{"formula": "rhombohedral La2SbSe", "sg": "#166", "case": "lattice parameters set to La2AsSe values", "xc": "hybrid DFT (HSE06)", "calculated band-gap energy [eV]": 0.00}
{"formula": "monoclinic Mo3S3Se2Te", "sg": "#8", "case": "biaxial ε∥ = +0.75%, (001) plane", "xc": "DFT (r2SCAN)", "calculated band-gap energy [eV]": 0.89}
{"formula": "trigonal Br6CdRhTl", "sg": "#149", "case": "lattice parameters set to TlCdRhCl6 values", "xc": "rMS-RPBEl", "calculated band-gap energy [eV]": 1.77}
{"formula": "monoclinic AgHgPSe4", "sg": "#7", "xc": "vdW-DF3-opt2", "calculated band-gap energy [eV]": 0.82}
{"formula": "Ta2NbN3", "sg": "Amm2", "xc": "hybrid DFT (HSE06)", "calculated band-gap energy [eV]": 0.00}
{"formula": "cubic NbRh3", "sg": "#221", "case": "biaxial ε∥ = +1.5%, (110) plane", "xc": "hybrid DFT (HSE06)", "calculated band-gap energy [eV]": 0.00}
{"formula": "rhombohedral As2BaIr", "sg": "#166", "xc": "hybrid DFT (HSE06)", "calculated band-gap energy [eV]": 0.00}
{"formula": "AgInGeTe3S", "sg": "P1", "xc": "evGW0@r²SCAN", "calculated band-gap energy [eV]": 1.57}